| Crystal | Symmetry | Case | expt. | Theory | Remark | Result |
|---|---|---|---|---|---|---|
| FeRh3Al2 | P4/mmm | [100] axis strained uniaxially by +1.5% | - | SevenNet-l3i5 (machine-learned potential) | without LO-TO splitting | highest phonon wavenumber at q = 0 (without LO–TO splitting) 375 cm-1 |
| Cd3SbClI2 | Pm | - | - | HSE06 | - | calculated smallest direct gap 1.353 eV |
| BeCd3TeSe3 | R3m | - | - | MS2 | doubtful: it includes the strain energy of another functional's geometry | formation energy referenced to the P-43m phases of BeCd3Se4 and BeCd3Te4 12.63 meV per atom |
| Pt2CuIn | I4/mmm | - | - | PBEsol | - | incompressibility 198 GPa |
| TaRu2Cu | I-4m2 | on the lattice of TaRu2Pt | - | r2SCAN-L | - | electronic density of states near the Fermi level (within about 0.2 eV) 0.936 states/eV per atom; average vF 2.687 10⁵ m/s; spin polarization near the Fermi level 20.66 %; largest atomic spin magnetic moment 0.730 Bohr magnetons |
| MgPb2I6 | C2/m | [010] axis strained uniaxially by -1.5% | - | optB88-vdW | - | strain energy 0.754 meV per atom; axial stress under uniaxial loading (tensile positive) -0.376 GPa |
| La4S2TeSeH4 | C2/m | +0.75% (010) biaxial strain | - | DSH+SOC | - | calculated band gap Eg 2.9 eV |
| columbium carbide | Cmcm | - | - | HSEsol | - | electronic density of states near the Fermi level (within about 0.2 eV) 0.244 states/eV per atom; average vF 7.509 10⁵ m/s |
| AlBAs2 | P-4m2 | - | - | PBEsol on HSE06 bands+SOC | - | isotropic average of the electron mobility at T = 300 K 227.1 cm² V⁻¹ s⁻¹; in-plane (basal) electron mobility at 300 K 200.8 cm² V⁻¹ s⁻¹; mobility of electrons parallel to the c axis at T = 300 K 279.8 cm² V⁻¹ s⁻¹; μe along the stress axis at 300 K 279.8 cm² V⁻¹ s⁻¹; mean transverse electron mobility (⊥ to the loading axis, 300 K) 200.8 cm² V⁻¹ s⁻¹; Tr(μh)/3 at T = 300 K 953.4 cm² V⁻¹ s⁻¹ |
| W3Cu | Immm | - | - | r2SCAN | - | crystallographic density Dx 16.97 g/cm³; mean nearest-neighbour distance 2.657 angstrom; cell length a 3.252 angstrom; b lattice parameter 4.345 angstrom; lattice parameter c 8.519 angstrom; avg. NN distance at the Cu site (14 neighbors) 2.876 angstrom |
| ordered Mg0.5Zn0.5Te | P-4m2 | superlattice with 4/4 periodicity | - | DD-RSH-CAM | - | calculated band gap Eg 3.0 eV |
| In2Al2N3As | Pm | - | - | HSE06 | - | calculated band gap Eg 0.0 eV |
| ordered In0.5Al0.5P | P-4m2 | +2% (001) biaxial strain | - | AM05 | - | strain energy 5.748 meV per atom; direction-averaged in-plane stress σip (positive for tension) 2.017 GPa |
| ZrSi7 | Fm-3m | - | - | r2SCAN | - | cell volume per atom 15 Å³/atom |
| NaGeAs | P63mc | - | - | M11-L | - | electron band mass 0.31 m_e |
| spinel cadmium aluminum oxide | Fd-3m | +4.5% [110]/[001] shear strain | - | r2SCAN | - | lowest q = 0 optical phonon frequency ν_opt (minus sign if imaginary) 140.3 cm-1; orientationally averaged electronic relative permittivity εr,∞ 3.452; directionally averaged long-wavelength refractive index 1.858 |
| AgNi2Co3 | P4/mmm | - | - | PBEsol | - | single-crystal elastic constant C13 156.7 GPa; single-crystal elastic constant C33 255.0 GPa; single-crystal elastic constant C44 113.4 GPa; largest atomic spin magnetic moment 1.736 Bohr magnetons; Poisson's ratio νH in the Hill approximation 0.316; aggregate compressional wave velocity VP 5.695 km/s |
| ordered BaSe1.5S0.5 | P1 | - | - | PBEsol | - | θD from elastic constants 155.8 K |
| InGaS2 | R3m | - | - | r2SCAN+D3(BJ) | - | directionally averaged hole effective mass (harmonic mean) 0.497 m_e |
| hafnium germanate | I41/a | - | - | HISS | - | calculated smallest direct gap 7.539 eV |
| Ga2NAs | P-4m2 | +4.5% [110]/[001] shear strain | - | optPBE-vdW | - | lowest q = 0 optical phonon frequency ν_opt (minus sign if imaginary) 58.77 cm-1 |
| SnSe2 | P63/mmc | - | SnSe2 (P-3m1): formation enthalpy -124.7 kJ/mol (298 K) | r2SCAN+D3(BJ) | - | formation energy -0.2 eV per atom |
| Ca3Mg2Cu2As4 | P-3m1 | - | - | HISS | - | calculated band gap Eg 1.2 eV |
| WMo2STe4Se | Cm | - | - | r2SCAN+rVV10 | - | cell volume per atom 24 Å³/atom |
| LiTlCd2F4Cl2 | I4mm | at 1 GPa | - | r2SCAN | - | calculated band gap Eg 2.9 eV |
| Cs2GaScO4 | P2/m | - | - | PBEsol | - | calculated band gap Eg 2.1 eV |
| KAlGeO4 | I-4 | - | - | PBEsol | - | directionally averaged hole effective mass (harmonic mean) 3.767 m_e; shear modulus (VRH average) 21.14 GPa; modulus of elasticity (Hill average) 55.79 GPa; single-crystal elastic constant C11 104.7 GPa; single-crystal elastic constant C12 24.49 GPa |
| CaLa2TiO6 | C2/m | - | - | MACE-MPA-0+D3(BJ) (machine-learned potential) | - | shear modulus (VRH average) 54.74 GPa; modulus of elasticity (Hill average) 145.1 GPa; Poisson's ratio νH in the Hill approximation 0.326; aggregate compressional wave velocity VP 6.112 km/s; polycrystalline shear wave velocity 3.109 km/s; θD from elastic constants 435.2 K |
| Sr2H2BrI | P4mm | - | - | r2SCAN+D3(BJ) | - | formation energy -1.6 eV per atom |
| Nb4VCrMn6 | I4/mmm | - | - | AM05 | doubtful: it includes the strain energy of another functional's geometry | formation energy -0.1 eV per atom |
| GeVTe3 | R-3 | - | - | rVV10 | - | lowest q = 0 optical phonon frequency ν_opt (minus sign if imaginary) -119.7 cm-1 |
| KNa2VSe4 | I-42m | - | - | r2SCAN+D3(BJ) | - | cell volume per atom 28 Å³/atom |